Simulation summary

With r²SCAN, we obtain for interstitial Mo in Si2ON2 (Cmc21) a Bader charge of the Mo atom (defect charge -3) of -0.22 e.

With r²SCAN, we obtain for an interstitial Mo atom in rutile TiO₂ (remark: the guest may have taken a host atom's site; this charge state isn't settled) a Bader charge of the Mo atom (defect charge +5) of 2.67 e.